[PET-MAD-S 1.6 (machine-learned potential)] SrCu2Sb2 (#129), neutral copper vacancy (5-fold site), 30-site supercell, all Δμ = 0 relative to the elemental phases: formation enthalpy = 0.00 eV
[DFT (PBE)] TiTaNbC3 (#107), neutral carbon vacancy (next to 1 Nb, 4 Ta and 1 Ti), 30-site supercell, all Δμ = 0 relative to the elemental phases: formation enthalpy = 0.39 eV
[DFT (PBE)] rock-salt SrO, neutral strontium self-interstitial, supercell size: 32 atoms, chemical potential limit: Sr-rich (remark: doubtful: it includes the strain energy of another functional's geometry): formation enthalpy = 7.37 eV
[PET-OMAD-S (machine-learned potential)] MoPt2Si3 (#26), neutral boron at an interstitial site, 24-site supercell, all Δμ = 0 relative to the elemental phases: formation enthalpy = 1.47 eV
[PET-OMat-S (machine-learned potential)] WMoS2Te2 (#156), neutral molybdenum-on-tellurium antisite defect (next to 3 Mo), 24-site supercell, all Δμ = 0 relative to the elemental phases (remark: doubtful: it includes the strain energy of another functional's geometry): formation enthalpy = 3.61 eV
[rVV10] Ge2BiSbTe5 (#160), neutral fluorine at an interstitial site, 36-site supercell, all Δμ = 0 relative to the elemental phases: formation enthalpy = -2.09 eV
[PET-OMAD-S (machine-learned potential)] SnOS (#198), neutral sulfur vacancy, 24-site supercell, all Δμ = 0 relative to the elemental phases: formation enthalpy = 0.95 eV
[PBE+D3(BJ)] AlIn3P4 (#215), neutral lithium at an interstitial site, 32-site supercell, all Δμ = 0 relative to the elemental phases (remark: doubtful: it includes the strain energy of another functional's geometry): formation enthalpy = 0.09 eV